{"compound": "orthorhombic AgInTeS", "space_group": "I2₁2₁2₁, No. 24", "system": "[100] axis strained uniaxially by +1%", "method": "PET-MAD-S 1.6+D3(BJ) (machine-learned potential)", "energy relative to the unstrained cell [meV/atom]": 0.152, "uniaxial stress, positive in tension [GPa]": 0.173}
{"compound": "hexagonal NpI₃", "space_group": "P6₃/m, No. 176", "method": "DFT-HSE06", "remark": "not the ground state", "volume [Å³ per atom]": 38.7}